Crystal, Symmetry, Case, Theory, Remark, Result
K3InBr4, I4/mmm, "(100) surface plane, 16.3 Å film", DFT-LDA, -, CBM depth below vacuum 2.3 eV
IrSiTe, P21/c, -, PET-OMAD-S+D3(BJ) (machine-learned potential), -, mean atomic volume 19 Å³ per atom
KCuS, Pnma, "(001) surface plane, 12.4 Å film", HISS, -, theoretical bandgap 2.7 eV
W3ReSSe7, P1, -, GFN1-xTB (tight binding), doubtful: it relaxed to a cell whose proportions differ from the given one's by over 8%, D(E) averaged from about 0.4 eV below to about 0.4 eV above EF 0.230 states/eV per atom
Sc4AgZnGa2, R-3m, -, r2SCAN+SOC, -, D(E) averaged from about 0.4 eV below to about 0.4 eV above EF 0.655 states/eV per atom
plumbous oxide, P6_3mc, -, TASK, -, mh* (harmonic average over directions) 1.235 mₑ
Pt6AgSn, P4/mmm, "neutral Pt(Sn), 32-atom cell", r²SCAN, -, average displacement of first-nearest-neighbor atoms away from the defect site -0.015 Å; maximum atomic displacement in the host lattice 0.017 Å
IrSn2, Fm-3m, "(311) surface plane, 9.6 Å film", optB86b-vdW, -, work function φ 4.7 eV